Simulation summary

Task: estimate the r²SCAN result for a C substitutional on O adjacent to a Si substitutional on Hf in o-hafnium(IV) oxide (Pca2₁) (charge +4, at a 4-fold site of O, C1 symmetry, local vibrational mode: the 5th highest of 5) (remark: may lie within the host's longitudinal optical band).
Answer: mode kinetic energy fraction on the defect Si 0.03 and fractional contribution to the kinetic energy of the mode from one oxygen atom located 1.87 Å from the defect silicon 0.03

Task: estimate the GGA-PBEsol result for Ag solute at the Ir Σ5(310)[001] STGB (fcc) (1.07 solute atoms/nm²) (remark: the same calculation in r2SCAN missed its lab check).
Answer: impurity segregation energy at its preferred segregation site, relative to its preferred site in bulk iridium (negative if bound) -0.98 eV

Task: estimate the r²SCAN result for a Ge substitutional on Si adjacent to the F interstitial in 4H-carborundum (4H polytype, charge -1, on the Si site with 4 C at 1.88 to 1.89 Å, atom: F with 3 Si at 1.87 Å and 6 C at 2.27 to 2.30 Å, part of the defect).
Answer: net Bader charge on F in the ground state -0.98 e

Q: What does r²SCAN give for Nb_Ru substitutional defect in amorphous Ru₇₂B₂₈ (mean across local environments, one per site) (remark: not checked against measurements; a learned potential made the glass; some hops differ from the host atom's; only 2 sites gave a value; sites were chosen for an easy hop of the host's atom)?
A: The E_b(solute–V_Ru), neighbouring pair, positive for attraction is 0.27 eV.

Task: estimate the r2SCAN+rVV10 on rev-vdW-DF2 geometries result for an ordered monolayer of the phosphonic acid C18H39O3P (R-PO(OH)2 → RPO3H* + ½ H2, R = octadecyl) on bare (110)-oriented tungsten surface (coverage 4.72 molecules nm⁻², 1 per surface cell) (remark: not checked against measurements).
Answer: average reaction energy per adsorbate (uncoated surface and gas as reference, negative = favourable) -4.54 eV and bare-substrate work function 5.02 eV

Q: What does r2SCAN+rVV10 on rev-vdW-DF2 geometries give for an ordered monolayer of the thiol C6HF5S (R-SH → RS* + ½ H2, R = pentafluorophenyl) on bare (0001)-oriented ruthenium surface (coverage 3.97 molecules nm⁻², 2 per surface cell) (remark: this kind of calculation missed its lab check; such changes were mostly too negative)?
A: The work function change upon coating is -0.18 eV.

Q: What does r2SCAN+rVV10 give for ferroelectric orthorhombic (Pca2_1) Hf₀.₅Zr₀.₅O₂(111) sandwiched between short-circuited Pt(111) electrodes (6 cation planes thick, ordered alloy, fcc Pt strained to fit the film, abrupt single-domain model, polarization counted from cubic fluorite, with La in place of all the outermost cations and 1/2 O removed for each outermost cation at its top interface, polarized away from the top interface, at the interface that the polarization points away from) (remark: not checked against measurements; the film reconstructed here)?
A: The distance along the interface normal from the film's last cations to the 1st electrode layer is 3.12 angstrom, the corrugation of the electrode plane nearest the film is 0.32 angstrom, the Bader charge summed over the near half of the electrode, per interface area is -0.29 e/nm², the mean O Bader charge (outermost O sites of the film) is -1.15 e and the z(outermost O) − z(outermost cations) in the film (z pointing outward) is 1.10 angstrom.

Q: What does rev-vdW-DF2 give for the O in-diffusion saddle point at the (111)-oriented Pt surface (θ_O = 4.2 nm⁻² (2 atoms/cell), least-bound adatom between its lowest on-surface minimum and its lowest subsurface minimum at depth ≤ 2.15 Å, rest of the adlayer still adsorbed)?
A: The height of O relative to the top atomic plane of the clean surface is 0.13 angstrom, the distance between O and the closest Pt atom is 1.92 angstrom, the distance from O to its nearest O neighbor in the adlayer is 3.87 angstrom and the partial charge on O from Bader analysis is -0.77 e.

Q: What does r²SCAN give for an O atom (neighbours Zn at 2.06 Å (which has 4 O), In at 2.12 Å (5 O), In at 2.17 Å (6 O), In at 2.37 Å (6 O)) in amorphous In-Zn oxide (In:Zn = 2:1) (defect-free, quenched sample 6) (remark: not checked against measurements; a learned potential made the glass)?
A: The initial-state O 1s core-level binding energy shift relative to the O average in the defect-free film is -0.36 eV.

Q: What does LDA give for (La, Al) co-substituted perovskite SrTiO₃ (1 La on Sr sites and 1 Al on Ti sites per 4 formula units) (lowest arrangement found, (001) film clamped to the lattice of SrRuO3, space group P1, pseudocubic axes a ≤ b) (remark: the same calculation in r2SCAN+rVV10 missed its lab check; for one orientation of the dopants; the cell is polar, so this may be a frozen ferroelectric's response; r2SCAN+rVV10 missed a lab check of how strain shifts anatase's soft mode; omits the quantum motion that keeps real SrTiO3 non-polar)?
A: The soft phonon frequency for polarization along c is 284 cm^-1.

Q: What does r²SCAN give for an In atom (bonded to 5 O; to 6 O without the defect; 3.67 Å from the defect) at interstitial H (charge -1; as a hydroxyl; nearest metals In at 2.4 Å, In at 2.5 Å, In at 2.5 Å, In at 2.6 Å and Ga at 3.0 Å) in amorphous In-Ga oxide (In:Ga = 2:1) (remark: such values missed their lab check, which had only other elements; a learned potential made the glass; metals trap two of the electrons, and in HSE06 such forms are almost never as stable as charge +1; includes a lasting rearrangement of the glass)?
A: The ¹¹⁵In NQCC (C_Q) is 210 MHz and the electric field gradient asymmetry parameter is 0.47.

Q: What does ωB97X-D3(BJ) give for the gas-phase oxidative addition Rh(C2H4)Cp + H2S → RhH(C2H4)Cp(SH)?
A: The Hirshfeld charge of the rhodium atom in the product is 0.35 e.

Q: What does rev-vdW-DF2//r2SCAN+rVV10 give for the etch step (*C)2(*CH)CH + CF3(g) → (*C)2(*CH)C• + CHF3(g) (CF3• taking H) on diamond(100)-(2×1), with one H on each dimer atom (1.01 nm² cell) (remark: not checked against measurements)?
A: The reactant adsorption energy (negative if bound) is -0.16 eV, the relative energy of the separated products (separated reactants = 0) is -0.04 eV, the reaction energy from separated reactants to adsorbed products is -0.33 eV and the desorption energy of the gas-phase product is 0.29 eV.

Q: What does TASK give for an O vacancy near the interface of HfO2 on GaAs(110) (2.0 Å into the amorphous HfO2 from interface 1, the upper (110) face of GaAs against HfO2, at a site bonded to 3 Hf) (remark: one site in one model; the glass itself may hold the carrier; the same calculation in HSE06 missed its lab check)?
A: The energy of the 0/-2 transition level relative to the valence-band edge of GaAs is 1.19 eV.

Task: estimate the r2SCAN-D4//ωB97X-D3(BJ) result for the gas-phase ligand exchange Ta(N(CH3)2)5 + SiH2Cl2 → TaH(N(CH3)2)4 + SiHCl2N(CH3)2 (remark: not checked against measurements).
Answer: 298 K reaction enthalpy -8.7 kJ/mol

Task: estimate the HSE06 on r2SCAN geometries result for a Zn atom (bonded to 4 O; 3.93 Å from the defect) at interstitial H (charge +1; as a hydroxyl; nearest metals In at 2.5 Å, In at 2.5 Å, In at 2.8 Å, In at 3.0 Å and In at 3.3 Å) in amorphous In-Ga-Zn oxide (In:Ga:Zn = 4:1:1) (remark: such values missed their lab check; a learned potential made the glass).
Answer: ⁶⁷Zn C_Q 25.0 MHz

Task: estimate the HSE06 result for the oxygen vacancy (V_O) close to the interface of arsenic-terminated In₀.₅Ga₀.₅As(001) with Al₂O₃ (in amorphous Al₂O₃, 5.2 Å from interface 1, where the upper (001) face of In₀.₅Ga₀.₅As, terminated by As, meets Al₂O₃, with 3 bonds to Al) (remark: one site in one model; not converged with the cell's size; a lower structure may be missing; this method missed its lab check).
Answer: disproportionation energy U_eff for 2 D^q → D^(q+1) + D^(q−1), q = +1 -0.22 eV

Task: estimate the r²SCAN result for a Mg substitutional on Zr adjacent to a N substitutional on O in monoclinic zirconium(IV) oxide (P2₁/c) (charge 0, at a 3-fold site of O, C1 symmetry, local vibrational mode: the only one, mainly a stretch of O-N) (remark: its lab check passed, but had no case like this).
Answer: harmonic ¹⁴N → ¹⁵N isotope shift for the defect N atom -19.4 cm^-1 and harmonic wavenumber shift Δν for ¹⁸O-for-¹⁶O substitution at one oxygen atom 1.38 Å from the defect's nitrogen -25.6 cm^-1

Q: What does r2SCAN molecular dynamics give for a recoiling Ga atom in gallium monophosphide (F4̄3m) (T = 0 K, N = 144 atoms, CN = 4 (P), PKA direction [1 1 0.17], 28° off the PKA→P bond vector, impact parameter b = 0.5 Å to Ga 3.8 Å ahead) (remark: not checked against measurements; the atoms were still rearranging at a trajectory's end)?
A: The TDE for any surviving defect is 34.2 eV and the threshold displacement energy for Frenkel pair formation (not necessarily involving the struck atom) is 34.2 eV.

Task: estimate the DD-RSH-CAM result for Re on Zr's site in Pb2ZrTiO6 (R3m) (remark: spin-orbit coupling matters here, and is left out; less sure for a partly filled d or f shell).
Answer: (2−/−) level relative to the valence band maximum 3.80 eV and (2−/−) level's depth below the conduction band minimum 0.62 eV

Task: estimate the ωB97M-V/C-PCM//B3LYP-D4 result for aqueous-phase rupture of the Si–O linkage by the HF/H₃O⁺ pair in gallium silicate modeled as the cluster Si(OH)₃-OGa(OH)₂(H₂O) (3 additional explicit water molecules, 1 M preassociated etchant, associative pathway) (remark: this method missed its lab check; includes the metal's uptake of water; the metal may hold too few waters; forms with a further bridge, which can be much lower, were left out).
Answer: Gibbs energy change ΔG for forming the prereaction complex from the separated reactants at 25 °C -59.8 kJ/mol, G_rel of the 1st TS (forming Si–F bond, 25 °C, zero at separated reactants) -12.4 kJ/mol, Gibbs free energy of the first intermediate (adduct) relative to the separated reactants at 25 °C -24.7 kJ/mol, ΔG(separated reactants → TS2) at 25 °C with 2 H transfers in TS2 -10.5 kJ/mol, relative Gibbs energy of the adduct INT2 (25 °C, separated reactants as zero) -32.4 kJ/mol and relative Gibbs energy of the third transition state (hydrogen transfer, 25 °C, separated reactants = 0) 3.7 kJ/mol

Q: What does rev-vdW-DF2 give for the band of the Al-C stretch of CH3 bonded to Al (mixed with the rock of CH3 bonded to Al; one mode per cell) at the reacting site after the step AlMe3 → AlMe2* + Me* on Rh(111) with no preadsorbed species (cell covering 1.0 square nanometres) (remark: the product may have lower forms)?
A: The mean length of the bonds involved in the stretch is 1.959 angstrom.

Task: estimate the PBEsol on r2SCAN geometries result for a recoiling O atom in indium gallium zinc oxide (layered Ga/Zn-ordered structure (b < a < c), PKA bonded to 3 In and 1 Zn, 182-atom supercell at 0 K, recoil about 3° off [100], 60° from aiming at a bonded neighbour, passing 0.9 Å from the In atom 3.9 Å ahead, one trajectory after a 14.3 eV recoil) (remark: not checked against measurements; may depend on the k-points and the cell's size).
Answer: stored energy E_stored of the displacement damage after structural relaxation 4.97 eV

Q: What does HSE06 give for an oxygen vacancy near the a-Al₂O₃/β-Ga₂O₃(2̄01) interface (5.0 Å into the amorphous Al2O3 from interface 1, at a site bonded to 3 Al, Fermi level at the VBM of β-Ga2O3, against O2 molecules) (remark: one site in one model; a lower structure may be missing; not checked against measurements)?
A: The formation energy (q = +2) is -2.83 eV.

Task: estimate the harmonic transition-state theory on optB88-vdW//rev-vdW-DF2 result for the dissociation step SiH₃CH₃(a) → CH₃(a) + SiH₃(a) on the Si-terminated (101̄1) slab of hexagonal MoSi₂ (remark: the same calculation in rev-vdW-DF2 missed its lab check on barriers).
Answer: log10 k_fwd (s⁻¹) at 200 °C -7.9, log10 k_fwd (s⁻¹) at 300 °C -4.5, log10 k_fwd (s⁻¹) at 400 °C -2.2, lg(k_rev/s⁻¹) at 300 °C, site-normalised, unit coverages -8.2 and log10 γ at 300 °C, γ = reaction probability per gas-surface collision -16.1

Task: estimate the GGA-PBEsol result for Cl substituting for Si at the coincidence interface of C54 TiSi2(001) with N-terminated TiN(111) (one solute atom per 1.38 nm², matched at 7:19 surface cells, rotated by 4.2°, TiN strained by -3.1% and -3.6%, with a the shortest axis and c the longest) (remark: not checked against measurements; an idealized interface, with no sites tried inside the TiN; may depend strongly on the coverage).
Answer: solute segregation energy to the energetically preferred site from a substitutional site in bulk TiSi₂ (negative if bound) -1.62 eV

Q: What does HSE06+D3(BJ)//r2SCAN+rVV10 give for one silver atom adsorbed on a 1T-phase SnS₂ monolayer (non-reacted adsorption configuration) (remark: the same calculation in r2SCAN+rVV10 missed its lab check)?
A: The atomic binding energy to the surface, referenced to the atom in vacuum (positive if bound) is 1.57 eV.

Q: What does PBE0-D3(BJ)/SMD//B3LYP-D4 give for the wet-etch reaction in which aqueous NH₂O⁻ breaks the Si-Si bond of silicon modeled as a SiF₃-SiH₃ cluster (1 M etchant, 3 more waters treated explicitly, associative channel) (remark: this method missed its lab check; the change with temperature is unreliable)?
A: The log10 of the Eyring rate constant per bond (s⁻¹) at 80 °C and 1 M etchant is 5.3.

Q: What does HSE06 give for a Mo substitutional on Zn in zincblende zinc monosulfide (F4̄3m) (Δμ_i = 0 for all elements, relative to the elemental phases) (remark: a hybrid suits this metal reservoir poorly; not checked against measurements)?
A: The formation energy for E_F in the middle of the band gap is 3.03 eV, the defect charge state q (E_F at midgap) is 1 e, the defect formation energy at the valence band maximum (q = +2) is 0.22 eV, the defect formation energy at the valence band maximum (q = +1) is 1.34 eV, the defect formation energy at the valence band maximum (q = 0) is 3.31 eV and the defect formation energy at the valence band maximum (q = -1) is 6.34 eV.

Q: What does optB88-vdW//rev-vdW-DF2 give for Si₃H₈* → SiH₃SiH₂* + SiH₃* on Co-precovered, Si-terminated CoSi₂(111) (5.4 Co/nm²) (1.12 nm² of surface per periodic cell) (remark: the same calculation in rev-vdW-DF2 missed its lab check on clean surfaces' barriers; a pose with a barely broken bond is lower; an adsorbed state may be short-lived; it may split as it lands; the program warned about an electronic state; the path may rise further; only an estimate, as no saddle converged)?
A: The E_a from the adsorbed reactant is 0.39 eV.

Task: estimate the BEEF-vdW on rescaled rev-vdW-DF2 geometries result for substitutional W at the Si site 0.7 Å below the Si/Ti-terminated TiSi(210) surface (setting with a > c > b) (remark: the same calculation in rev-vdW-DF2 missed its lab check on pure metals).
Answer: W-for-Si substitution energy vs. solid tungsten and silicon 3.09 eV and segregation energy relative to the equivalent site 5.0 Å below the surface (negative if this site is favored) -0.16 eV

Q: What does RPBE//rev-vdW-DF2 give for the formation of HCO* and OH* from HCOOH* on molybdenum (321) precovered with N(CH₃)₂ at an areal density of 3.6 × 10¹⁴ cm⁻² (1.11 nm² of surface per periodic cell) (remark: not checked against measurements)?
A: The reaction energy at infinite separation of the adsorbed species is -1.61 eV.